DFT results

At the PBEsol level, the (010) face of In<sub>2</sub>Co (space group Fddd, no. 70) (9.4 Å slab) shows a ⟨d<sub>NN</sub>⟩ of 2.526 Å, a slab thickness d between the centres of the outermost atoms of 8.521 Å and a min. internuclear distance of 2.352 Å.
At the HSE06 level, Ta on the Ca site in Cu<sub>2</sub>CaO<sub>3</sub> (space group Pmmn, no. 59) (1 in every 8 substituted) shows an electronic density of states near the Fermi level (within about 0.4 eV) of 0.182 states/eV per atom.